crystal & case & method & remark & electric field across the film thickness (negative when opposing the polarisation) [MV/cm] \\
\hline
shorted FeCAP made of (001)-oriented Pca21 Hf$_{0.5}$Zr$_{0.5}$O$_{2}$ and Mo(110) electrodes & 8 cation planes thick, ordered alloy, bcc Mo strained to fit the film, abrupt single-domain model, polarization counted from cubic fluorite, with 1 O added for each outermost cation at its top interface, polarized away from the top interface & LDA on r²SCAN+rVV10 geometries & not checked against measurements & -2.0 \\
short-circuited Pt(111)/wurtzite Al$_{0.67}$Sc$_{0.33}$N(0001)/Pt(111) capacitor & 8 cation planes, ordered alloy, rarer cation in zigzag chains, fcc Pt strained to fit, abrupt single-domain slab, top electrode terminated by an Al plane in place of its first Pt plane, P pointing toward the top interface & TASK on r²SCAN+rVV10 geometries & not checked against measurements; an electrode reconstructed & -2.7 \\
a shorted capacitor of polar (Pca21) ZrO2 (001) between Mo-ended MoN(0001) electrodes & 8 cation planes thick, NiAs-type MoN strained to fit the film, abrupt single-domain model, polarization counted from cubic fluorite & RPBE on r²SCAN+rVV10 geometries & not checked against measurements; the electrode is strained by up to 7.6% & 5.0 \\
short-circuited Pt(111)/wurtzite AlN(0001)/Pt(111) capacitor & 8 cation planes thick, fcc Pt strained to fit the film, abrupt single-domain model, with 1 N added for each outermost cation at its top interface, polarized away from the top interface & r²SCAN+rVV10 & not checked against measurements; an electrode reconstructed & -2.9 \\
ferroelectric orthorhombic (Pca2_1) Hf$_{0.5}$Zr$_{0.5}$O$_{2}$(111) sandwiched between short-circuited Pt(111) electrodes & 6 cation planes thick, ordered alloy, fcc Pt strained to fit the film, abrupt single-domain model, polarization counted from cubic fluorite, with 1/2 O added for each outermost cation at its top interface, polarized toward the top interface & RPBE on r²SCAN+rVV10 geometries & not checked against measurements; an electrode reconstructed; the film became distorted at an interface & 5.9 \\
ferroelectric orthorhombic (Pca2_1) Hf$_{0.5}$Zr$_{0.5}$O$_{2}$(111) sandwiched between short-circuited Rh(111) electrodes & 6 cation planes thick, ordered alloy, fcc Rh strained to fit the film, abrupt single-domain model, polarization counted from cubic fluorite, with 1/2 H added for each outermost cation at its top interface, polarized away from the top interface & PBEsol on r²SCAN+rVV10 geometries & not checked against measurements & 0.2 \\
a shorted capacitor of wurtzite Al0.67Sc0.33N (0001) between W(110) electrodes & 8 cation planes thick, ordered alloy with zigzag chains of the rarer cation, bcc W strained to fit the film, abrupt single-domain model, with 2/3 N added for each outermost cation at its top interface, polarized away from the top interface & TASK on r²SCAN+rVV10 geometries & not checked against measurements; an electrode reconstructed & -3.2 \\
short-circuited Ru(0001)/wurtzite AlN(0001)/Ru(0001) capacitor & 8 cation planes thick, hcp Ru strained to fit the film, abrupt single-domain model, with 1 N added for each outermost cation at its top interface, polarized toward the top interface & PBEsol on r²SCAN+rVV10 geometries & not checked against measurements & 0.6 \\